Computed values

[r²SCAN] Nd3Ni2B2N3 (I4/mmm): shear elastic modulus = 93 GPa, elastic modulus = 235 GPa
[r²SCAN+rVV10] BaSr2CaSnSeS4 (P1): shear elastic modulus = 27 GPa, elastic modulus = 68 GPa
[r²SCAN+rVV10] MgZnSe2 (P-4m2): shear elastic modulus = 22 GPa, elastic modulus = 58 GPa
[r²SCAN+U] Na5Cu3Ti4O12 (C2/m): shear elastic modulus = 56 GPa, elastic modulus = 144 GPa